TaCl5 adsorbed on bare CoSi2(111), ending in a Si-Co-Si trilayer, coverage 0.91 per nm², intact by rev-vdW-DF2 (remark: at best metastable, as a reacted form is lower in r2SCAN+rVV10) -> shortest Ta-Co bond length between adsorbate and surface 2.59 Å